- In<sub>4</sub>SSe<sub>2</sub>Te [Fmm2], -3% equibiaxial strain in (001): DFT-PBEsol energy relative to the unstrained structure 10.89 meV atom⁻¹, avg. in-plane stress (+ = tension) -2.269 GPa
- Co2AgAl [Fm-3m]: DFT-PBE electronic density of states near the Fermi level (within about 0.2 eV) 1.362 states/eV per atom, average electron speed at the Fermi level 2.356 10⁵ m/s, spin polarization near E<sub>F</sub> -60.42 %, maximum local spin moment 1.018 Bohr magnetons
- ordered HgSe<sub>0.5</sub>Te<sub>0.5</sub> [R3m]: DFT-r2SCAN lowest q = 0 optical phonon frequency ν<sub>opt</sub> (minus sign if imaginary) 17.65 cm-1
- TiW [Cmmm]: DFT-PBEsol lowest q = 0 optical phonon frequency ν<sub>opt</sub> (minus sign if imaginary) 153.7 cm-1